Simulation summary

According to r²SCAN, NbZrSc2N4 (P2/m) has a L* (CIELAB colour) of 83, a redness (a*) of -1, a CIE b* of 47 and a chroma (C*_ab) of 47.
According to r²SCAN, BiAu9Ca2 (R-3m) has a L* (CIELAB colour) of 81, a redness (a*) of 1, a CIE b* of 2 and a chroma (C*_ab) of 2.
At the r²SCAN level, NbBeSi (Pnma) shows a L* (CIELAB colour) of 77, a redness (a*) of 1, a CIE b* of 3 and a chroma (C*_ab) of 3.
According to r²SCAN, Pt5Ni (P4/mmm) has a L* (CIELAB colour) of 88, a redness (a*) of 0.00, a CIE b* of 4 and a chroma (C*_ab) of 4.
At the r²SCAN level, Ti5Fe4In (P4/mmm) shows a L* (CIELAB colour) of 76, a redness (a*) of 0.00, a CIE b* of 2 and a chroma (C*_ab) of 2.
At the r²SCAN level, Au2SmSi2 (I4/mmm) shows a L* (CIELAB colour) of 76, a redness (a*) of 0.00, a CIE b* of -1 and a chroma (C*_ab) of 1.
At the r²SCAN level, Al2PdTi3C (Fd-3m) shows a L* (CIELAB colour) of 74, a redness (a*) of 5, a CIE b* of 3 and a chroma (C*_ab) of 6.
According to r²SCAN, IrRh2Mg (Imm2) has a L* (CIELAB colour) of 86, a redness (a*) of 0.00, a CIE b* of -1 and a chroma (C*_ab) of 1.
At the r²SCAN level, Sc6InGa5 (Immm) shows a L* (CIELAB colour) of 80, a redness (a*) of 1, a CIE b* of 1 and a chroma (C*_ab) of 1.
At the r²SCAN level, CuPd3Sb8 (R-3) shows a L* (CIELAB colour) of 84, a redness (a*) of 0.00, a CIE b* of -2 and a chroma (C*_ab) of 2.
At the r²SCAN level, GaY6S5 (C2/m) shows a L* (CIELAB colour) of 66, a redness (a*) of 3, a CIE b* of 6 and a chroma (C*_ab) of 6.
At the r²SCAN level, Y3HfRu4 (R-3m) shows a L* (CIELAB colour) of 73, a redness (a*) of 1, a CIE b* of 9 and a chroma (C*_ab) of 9.
According to r²SCAN, Au4Pd8La (I4/mmm) has a L* (CIELAB colour) of 79, a redness (a*) of -1, a CIE b* of 3 and a chroma (C*_ab) of 4.
According to r²SCAN, TaZr3Si2 (Fmm2) has a L* (CIELAB colour) of 77, a redness (a*) of 3, a CIE b* of 2 and a chroma (C*_ab) of 4.
At the r²SCAN level, LaTiRh (P4/nmm) shows a L* (CIELAB colour) of 77, a redness (a*) of -4, a CIE b* of -1 and a chroma (C*_ab) of 5.
According to r²SCAN, BaPd2Zn2 (Fddd) has a L* (CIELAB colour) of 78, a redness (a*) of 1, a CIE b* of 9 and a chroma (C*_ab) of 9.
According to r²SCAN, Sn4Pd (Ccce) has a L* (CIELAB colour) of 88, a redness (a*) of 0.00, a CIE b* of 0.00 and a chroma (C*_ab) of 0.00.
According to r²SCAN, Sn3In2Sr3 (Cmcm) has a L* (CIELAB colour) of 79, a redness (a*) of -1, a CIE b* of -2 and a chroma (C*_ab) of 3.
According to r²SCAN, NbRuZn4 (F-43m) has a L* (CIELAB colour) of 81, a redness (a*) of 0.00, a CIE b* of 2 and a chroma (C*_ab) of 2.
According to r²SCAN, Nb5Ti (Cmmm) has a L* (CIELAB colour) of 78, a redness (a*) of 3, a CIE b* of -2 and a chroma (C*_ab) of 3.
At the r²SCAN level, Co3Fe4 (R-3m) shows a L* (CIELAB colour) of 80, a redness (a*) of 1, a CIE b* of 4 and a chroma (C*_ab) of 5.
According to r²SCAN+U, quadruple perovskite Fe4Cu3CaO12 (Im-3) has a L* (CIELAB colour) of 59, a redness (a*) of 2, a CIE b* of -2 and a chroma (C*_ab) of 3.
At the r²SCAN level, Sc2NSe (R-3m) shows a L* (CIELAB colour) of 66, a redness (a*) of -8, a CIE b* of 11 and a chroma (C*_ab) of 14.
According to r²SCAN, Ti2Te (I4/mmm) has a L* (CIELAB colour) of 77, a redness (a*) of 3, a CIE b* of -3 and a chroma (C*_ab) of 5.